Computed values

With r2SCAN+rVV10, we obtain for Tl3InSb2Se6 (space group C2/m) an E_form of -0.47 eV per atom.

With r2SCAN, we obtain for AlInSr (space group Ima2) a density of states at the Fermi energy of 0.22 per eV per atom.

With r2SCAN, we obtain for AlRb2HF4 (space group P4/mmm) an E_hull of 21 meV/atom, an E_coh of 4.23 eV per atom and a volumetric mass density of 3.22 g/cc.

With r2SCAN+rVV10, we obtain for RaAg2GeSe4 (space group I222) a per-atom electron population of the occupied Ag(4d) states of 9.8, a VBM-referenced center of mass of the occupied Ag 4d partial DOS of -4.28 eV, a per-atom electron population of the occupied Ge(4s) states of 1.3, a VBM-referenced center of mass of the occupied Ge 4s partial DOS of -10.63 eV, a per-atom electron population of the occupied Ge(4p) states of 2.3 and a per-atom electron population of the occupied Se(4p) states of 4.8.